Simulation summary

ZrSnS4 (I-4) by PET-OMat-S (machine-learned potential) -> bulk modulus 9 GPa
Zn2PdTi (F-43m, #216) by DFT (PBEsol) -> bulk modulus 146 GPa
CaBa2Na3P2Sb (Amm2, #38) by DFT (PBEsol) -> bulk modulus 36 GPa
Ir2Rh (Immm) by DFT (PBEsol) -> bulk modulus 360 GPa
MgCd3 (Pm-3m) by DFT (PBEsol) -> bulk modulus 57 GPa; vs measured: MgCd3 (P63/mmc): bulk modulus 40.1 GPa (Voigt average from measured stiffnesses)
Cu2NiMn (I-4m2, #119) by MACE-MPA-0 (machine-learned potential) -> bulk modulus 144 GPa
In5P3As2 (I-4m2) by DFT (PBEsol) -> bulk modulus 62 GPa
Ru3Ta5 (Cmmm, #65) by PET-OMat-S (machine-learned potential) -> bulk modulus 232 GPa
PbSn2SSe2 (P-3m1) by PET-MAD-S 1.6 (machine-learned potential) -> bulk modulus 50 GPa
bcc Mo by DFT-LDA -> bulk modulus 292 GPa; vs measured: bulk modulus 261 GPa (fiber)
Zr4C5 (I4/m) by MACE-MPA-0 (machine-learned potential) -> bulk modulus 172 GPa
LiRb2CsF4 (Imm2, #44) by PET-MAD-S 1.6 (machine-learned potential) -> bulk modulus 30 GPa
BeCd4SeTe4 (I-4m2, #119) by PET-OMAD-S (machine-learned potential) -> bulk modulus 45 GPa
Sc4As3Te (Cmmm) by DFT (PBEsol) -> bulk modulus 88 GPa
BiSrKBr6 (P312, #149) by DFT (PBEsol) -> bulk modulus 11 GPa
NbTa (P2_1/m, #11) by hybrid DFT (HSE06) -> bulk modulus 192 GPa
Zn3SrO4 (Pm-3m, #221) by DFT (PBEsol) -> bulk modulus 141 GPa
SnAuSr (P4/nmm, #129) by DFT (PBEsol) -> bulk modulus 46 GPa
InZrHfN (P-3m1, #164) by DFT (PBEsol) -> bulk modulus 151 GPa
In2Al3P5 (I-4m2) by DFT (PBEsol) -> bulk modulus 79 GPa
MoVTa10 (I4/mmm, #139) by MACE-MPA-0 (machine-learned potential) -> bulk modulus 207 GPa
CsRbKIrBr6 (F-43m) by PET-OMAD-S (machine-learned potential) -> bulk modulus 19 GPa
Mg3PtAl3Ge2 (P-62m) by PET-OMAD-S (machine-learned potential) -> bulk modulus 82 GPa
CdGeO3 (R-3c, #167) by MACE-MPA-0 (machine-learned potential) -> bulk modulus 177 GPa
Mg4Co2Fe (I4/mmm, #139) by DFT (r2SCAN) (remark: doubtful: it relaxed to a cell whose proportions differ from the given one's by over 8%) -> bulk modulus 64 GPa
CdMgNa2As2 (P-4m2, #115) by PET-OMAD-S (machine-learned potential) -> bulk modulus 35 GPa
Ba2Sb (Fm-3m) by rev-vdW-DF2 -> bulk modulus 26 GPa
Zr2MoHf3C2N4 (Amm2, #38) by DFT (PBEsol) -> bulk modulus 271 GPa
Zr3MgN (Pm-3m, #221) by DFT (r2SCAN) -> bulk modulus 133 GPa
Ti2Zr3Al (P4/mmm, #123) by DFT (PBEsol) -> bulk modulus 105 GPa
NiCo2Ta (P4/mmm, #123) by MACE-MPA-0 (machine-learned potential) -> bulk modulus 254 GPa
Zn2Co2Ge (P-3m1, #164) by hybrid DFT (HSE06) -> bulk modulus 145 GPa